DFT results

Crystal; Symmetry; Method; Remark; Mixing energy relative to AgAuAl2 and PtAuAl2 in the P-1 structure [meV atom⁻¹]
AgPtAu2Al4; P21; DFT-LDA; doubtful: it includes the strain energy of another functional's geometry; -10.72